DFT results

1. orthorhombic Pt3AgCu8 (Pmmm), Pd at the Pt position (Pd(Pt)) (next to 12 Cu), 1 in 12: r²SCAN density of states N(E) averaged over approximately E_F ± 0.4 eV 0.406 states/eV per atom
2. cubic Cu3AsS4 (P-43m), Co at the As position (Co(As)), 1 in 4: HSE06 density of states N(E) averaged over approximately E_F ± 0.4 eV 0.101 states/eV per atom
3. NiAs-type VS: TPSS density of states N(E) averaged over approximately E_F ± 0.4 eV 0.813 states/eV per atom
4. monoclinic OsHBr6 (C2/m): LDA density of states N(E) averaged over approximately E_F ± 0.4 eV 0.741 states/eV per atom, highest spin magnetic moment among all atomic sites 0.000 μB